DFT results

Crystal & Space group & Method & Density ρ [g/cm³] \\
\hline
PtIr$_2$RuLa$_8$ & P2/m, No. 10 & r²SCAN & 7.36 \\
Sn$_4$Cu$_3$O$_{12}$ & Im-3, No. 204 & r²SCAN & 6.52 \\